Calculated properties

At the r2SCAN level, MgPb3Sn2Se6 in P3m1 shows an incompressibility of 54 GPa.